| crystal | symmetry | theory | enthalpy of formation [eV atom⁻¹] |
|---|---|---|---|
| Rb₄ZnPAs | R3m | GGA-PBEsol | -0.4 |